Simulation summary

V5Si [#65] by PBEsol -> N(E) within ~0.2 eV of EF 0.957 states/eV per atom
Mo3Al2C [#213] by AM05 -> N(E) within ~0.4 eV of EF 0.674 states/eV per atom
Sr2PtNSb [#123], calcium atom occupying a strontium lattice site, on 1 of 12 sublattice sites by r2SCAN+SOC -> ΔE_sub 0.16 eV
Ti5IrGa2 [I4/mmm], (100) surface, 11.3 Å film by MS1 (remark: doubtful: it includes the strain energy of another functional's geometry) -> surface energy per unit area 1.97 J m⁻²
Y3Co(100) surface [#62], film thickness 3.4 Å by MS1 (remark: doubtful: it includes the strain energy of another functional's geometry) -> surface energy per unit area 1.08 J m⁻²
CaCoNiSi2(100) surface [#119], film thickness 3.9 Å by r2SCAN+rVV10 -> work function Φ 4.00 eV
Y5Cu4Al [#123] by PBEsol (remark: without LO-TO splitting) -> maximum zone-center phonon frequency (no LO-TO splitting) 246 1/cm
ScCoTiSi2 [#12], neutral scandium on the titanium site, supercell size: 30 atoms, reference: pure elements by r2SCAN+rVV10 -> formation energy E_f -0.14 eV
Ba2NiCu(11-20) surface [#160], film thickness 8.6 Å by SOGGA (remark: doubtful: it includes the strain energy of another functional's geometry) -> surface energy per unit area 0.60 J m⁻²
Y2ScN3 [#164] by r2SCAN+SOC -> electron effective mass 0.21 mₑ
Y6P3TeSe2 [#2], bromine atom occupying a selenium lattice site, on 1 of 6 sublattice sites by LDA -> N(E) within ~0.4 eV of EF 0.349 states/eV per atom
VSn3SSe7 [#8] by LDA -> N(E) within ~0.4 eV of EF 0.464 states/eV per atom, maximum spin magnetic moment on a single atom 0.000 μB
Y3Ga [Cmmm] by HSE06 -> bulk modulus 50 GPa
Cu4Al3 [#148], neutral aluminum on the copper site (next to 6 Al and 8 Cu), Cu-rich environment, 28 atoms per supercell by revTPSS (remark: doubtful: it includes the strain energy of another functional's geometry) -> formation energy E_f 1.10 eV
BaRhBiO6 [#149], neutral interstitial barium, 27-atom supercell by vdW-DF2 -> M_tot per cell 4 μB, maximum spin magnetic moment on a single atom 0.691 μB
MgRh2Bi4 [R-3m], Ag substituting for Mg, 1 in 4 by rev-vdW-DF2 (remark: doubtful: it includes the strain energy of another functional's geometry) -> ΔE_sub 0.95 eV
chalcopyrite CuGaS2 [#122], selenium atom occupying a gallium lattice site, dopant: Se, 10% by r2SCAN -> lattice parameter a 5.332 angstrom, unit-cell parameter c 10.63 angstrom, ⟨dNN⟩ (dopant site, 4-fold coordination) 2.593 angstrom, lattice volume change on a per-atom basis 1.647 %
VCr8 [I4/mmm] by PBEsol -> N(E) within ~0.4 eV of EF 0.649 states/eV per atom
tetragonal MoGe2 by PBEsol+DMFT -> maximum dynamically screened moment of a d shell in the paramagnetic state 0.064 μB, maximum instantaneous local moment of a d shell 1.712 μB, quasiparticle mass enhancement 1.069
CdHg2ZnS4(100) surface [#121], film thickness 14.3 Å by HISS+SOC -> theoretical direct band gap 2.090 eV
Fr4HfTe4 [#42] by PBE0 -> theoretical band gap 3.51 eV
Ga2S2Te(010) surface [#9], film thickness 6.9 Å by LDA -> E_vac − E_CBM 4.57 eV
InGaAl6Sb8 [#8] by r2SCAN -> volume 30.1 Å^3/atom
In4GaP2Sb3 [#1], neutral phosphorus vacancy defect (next to 4 In), supercell size: 30 atoms, reference: pure elements by AM05 (remark: doubtful: it includes the strain energy of another functional's geometry) -> formation energy E_f 2.18 eV
MgY2Ag5 [#139], lanthanum atom occupying an yttrium lattice site, on 1 of 8 sublattice sites by PBEsol -> N(E) within ~0.4 eV of EF 0.577 states/eV per atom
Pb2SeTe(101) surface [#129], film thickness 8.4 Å by r2SCAN+rVV10 -> E_vac − E_CBM 3.81 eV
AgGaS2(010) surface [#31], film thickness 15.8 Å by r2SCAN -> theoretical direct band gap 0.383 eV; vs expt.: bulk AgGaS2 (I-42d): band gap = 2.73 eV
Ge [P43212], (100) surface, 11.9 Å film, hydrogen-capped by r2SCAN -> E_vac − E_CBM 3.77 eV
wolframite-type MgMoO4 [#13], palladium atom occupying a molybdenum lattice site, on 1 of 4 sublattice sites by r2SCAN+rVV10 (remark: doubtful: it includes the strain energy of another functional's geometry) -> ΔE_sub 9.42 eV
Mg4Pd5Au4 [#12], mercury atom occupying a gold lattice site (site 1 of 2), dopant: Hg, 25% by TM -> N(E) within ~0.4 eV of EF 0.341 states/eV per atom
V2CS2 [#164], nanosheet, 2-layer-thick film by HSE06+D3(BJ) -> N(E) within ~0.2 eV of EF 0.249 states/eV per atom
Ca2Zn2Bi3 [#2] by PBEsol -> N(E) within ~0.4 eV of EF 0.188 states/eV per atom